Calculated properties

rock-salt lead selenide, Gd(Pb) center
functional: HSE06
distance from the Gd atom to its nearest neighbour, Se (charge +1): 2.93 Å
displacement of the Gd atom from the lattice site (charge +1): 0.01 Å